DFT results

When CaPdGe3 (P2/m) is calculated with DFT (r2SCAN), the ⟨q_Bader⟩(Ca) is 1.42 e, the ⟨q_Bader⟩(Pd) is -0.82 e and the ⟨q_Bader⟩(Ge) is -0.20 e.

We ran DFT (r2SCAN) on orthorhombic Al3 Ca4 Mg1 (Pbcm) and found that its ⟨q_Bader⟩(Ca) is 1.27 e, its ⟨q_Bader⟩(Mg) is 0.73 e and its ⟨q_Bader⟩(Al) is -1.93 e.

We ran DFT (r2SCAN) on monoclinic F3 In1 K1 (C2/m) and found that its ⟨q_Bader⟩(K) is 0.90 e, its ⟨q_Bader⟩(In) is 1.52 e and its ⟨q_Bader⟩(F) is -0.81 e.

When orthorhombic Ga1 H1 Zr1 (Pnma) is calculated with DFT (r2SCAN), the ⟨q_Bader⟩(Zr) is 1.50 e, the ⟨q_Bader⟩(Ga) is -0.87 e and the ⟨q_Bader⟩(H) is -0.63 e.

We ran r2SCAN+U on orthorhombic Ca1 O4 V2 (Fddd) and found that its ⟨q_Bader⟩(Ca) is 1.57 e, its ⟨q_Bader⟩(V) is 1.92 e and its ⟨q_Bader⟩(O) is -1.35 e.

We ran DFT (r2SCAN) on monoclinic Cd1 O4 Pb1 Sr1 (P2/m) and found that its ⟨q_Bader⟩(Sr) is 1.59 e, its ⟨q_Bader⟩(Pb) is 2.05 e, its ⟨q_Bader⟩(Cd) is 1.29 e and its ⟨q_Bader⟩(O) is -1.23 e.

We ran r2SCAN+rVV10 on monoclinic C4H12CoN2O6S2 (P2_1/c) and found that its ⟨q_Bader⟩(N) is -1.13 e, its ⟨q_Bader⟩(H) is 0.19 e, its ⟨q_Bader⟩(Co) is 1.42 e, its ⟨q_Bader⟩(C) is 0.10 e, its ⟨q_Bader⟩(O) is -1.41 e and its ⟨q_Bader⟩(S) is 3.32 e.

When YMg3Ni7Rh (R3m) is calculated with DFT (r2SCAN), the ⟨q_Bader⟩(Y) is 1.58 e, the ⟨q_Bader⟩(Mg) is 1.58 e, the ⟨q_Bader⟩(Ni) is -0.72 e and the ⟨q_Bader⟩(Rh) is -1.32 e.